DFT results

harmonic transition-state theory on r2SCAN+rVV10//rev-vdW-DF2 predicts that the reaction RuH2(PF3)4* + H* → RuH(PF3)4* + H2* on Ru/Si-terminated CsCl-type RuSi(110) (remark: the same calculation in rev-vdW-DF2 missed its lab check on barriers; only an estimate, as no saddle converged) has a log₁₀(k_1/s⁻¹), forward step, per site with θ = 1 for each adsorbed reactant, T = 200 °C of 8.7, a log₁₀(k_1/s⁻¹), forward step, per site with θ = 1 for each adsorbed reactant, T = 300 °C of 9.4, a log₁₀(k_1/s⁻¹), forward step, per site with θ = 1 for each adsorbed reactant, T = 400 °C of 9.9 and a 300 °C reverse rate constant per site at unit coverages, log10(k/s⁻¹) of 9.3.
harmonic transition-state theory on RPBE//rev-vdW-DF2 predicts that the reaction CCHCCHO* → CCHO* + CHC* on Mo(321) has a log10 of the forward rate coefficient in s⁻¹ at 200 °C of 6.1, a log10 of the forward rate coefficient in s⁻¹ at 300 °C of 7.3, a log10 of the forward rate coefficient in s⁻¹ at 400 °C of 8.2 and a 300 °C reverse rate constant per site at unit coverages, log10(k/s⁻¹) of 1.7.
harmonic transition-state theory on optB88-vdW//rev-vdW-DF2 predicts that the decomposition of chemisorbed or physisorbed AlHI to surface-bound AlH and I on Al/Sc-terminated Al3Sc(111) (remark: the same calculation in rev-vdW-DF2 missed its lab check on barriers) has a log10 of the forward rate coefficient in s⁻¹ at 200 °C of 12.0, a log10 of the forward rate coefficient in s⁻¹ at 300 °C of 12.2, a log10 of the forward rate coefficient in s⁻¹ at 400 °C of 12.3 and a 300 °C reverse rate constant per site at unit coverages, log10(k/s⁻¹) of 10.7.
harmonic transition-state theory on r2SCAN+rVV10//rev-vdW-DF2 gives CH3N(CH3)CH2CHN(CH3)CH3* dissociation to CH3N(CH3)CH2CN(CH3)CH3* + H* at the (111) surface of nickel (remark: the same calculation in rev-vdW-DF2 missed its lab check on barriers) a log10 of the forward rate coefficient in s⁻¹ at 200 °C of 9.8, a log10 of the forward rate coefficient in s⁻¹ at 300 °C of 10.5, a log10 of the forward rate coefficient in s⁻¹ at 400 °C of 10.9 and a 300 °C reverse rate constant per site at unit coverages, log10(k/s⁻¹) of 6.7.